First-principles data

CCSD(T)//ωB97X-D3(BJ) predicts that the reaction FeCl$_3$(g) → FeCl$_2$(g) + Cl(g) (remark: not checked against measurements) has a bond dissociation energy at 0 K of 2.44 eV.